We ran PBE on Mg3B5C [Amm2] (+2.4% biaxial strain in the (010) plane) and found that its volume is 10 Å³/atom.
We ran PET-OMAD-S (machine-learned potential) on TiHfCN [P4/mmm, #123] and found that its volume is 11 Å³/atom.